Crystal	Space group	System	Functional	Remark	Result	measured
Rb2Pd3S4	Fmmm	-	HSE06	-	computed E<sub>g</sub>^dir 2.33 eV; computed band gap with SOC 2.20 eV	-
Ca1 Ni2 O5	No. 59	-	r2SCAN+U	-	computed E<sub>g</sub>^dir 0.39 eV	-
TiSeS	P-3m1	-	r2SCAN+rVV10	-	density 4.24 g/cm^3; decomposition energy (negative if stable) -2 meV atom⁻¹; E<sub>coh</sub> 4.98 eV/atom; density of states at the Fermi level 0.12 per eV per atom	-
Hg2 Na1	No. 191	-	r²SCAN	-	G-modulus 12 GPa; elastic modulus 31 GPa	-
NaAl3Si2F18	P-3m1	-	r²SCAN	-	K<sub>0</sub> 29 GPa	-
Cr1 Cs2 O4(111) surface	No. 36	NM calculation	r²SCAN	perhaps lowered by a distortion	γ<sub>surf</sub> 0.28 J/m^2	-
Al7 B1 N8(021) surface	No. 8	-	r2SCAN+rVV10	-	γ<sub>surf</sub> 2.36 J/m^2	-
Ge3 Ir23 O3(001) surface	No. 2	slab: large	r²SCAN	-	energy of hydrogen adsorption with the regularized-restored SCAN (r²SCAN) functional -0.80 eV; r2SCAN-calculated adsorption energy E<sub>ads</sub> for OOH 3.96 eV; r2SCAN adsorption energy of H relative to that of OOH -4.76 eV	-
α-SrHPO<sub>4</sub>	-	-	derived from a search for surface states (r2SCAN)	may differ on a face or cut of like energy	fraction of the bulk semilocal band gap retained at the surface 97 %	-
Cd8 Mg7 Sn1 Te32 Zn16	No. 111	-	HSEsol	-	net magnetic moment μ 0.00 μB/atom	-
F6 Ni1 Sr2	No. 14	-	r2SCAN+U+rVV10	-	G-modulus 41 GPa; elastic modulus 107 GPa	-
Al1 Ba1 O6 Pb1 Ta1	No. 216	-	r²SCAN	-	K<sub>0</sub> 186 GPa	-
BiAs2P7	P21/c	-	HSE06	-	cell volume per atom 29.0 Å³ per atom	-
PbCu2SiS4	P3121	-	HSE06	-	computed E<sub>g</sub>^dir 2.64 eV; computed band gap with SOC 1.50 eV; density 4.99 g/cm^3; decomposition energy (negative if stable) -14 meV atom⁻¹	PbCu2SiS4 (α, trigonal): band gap 1.69 eV, density 5.0664 g/cm³ (calculated from X-ray cell)
RbTaV2O8	P2/c	-	r2SCAN+rVV10	-	cell volume per atom 12.8 Å³ per atom	-
B1 N3 Sn3	No. 176	-	HSE06	-	computed band-gap energy 0.73 eV	-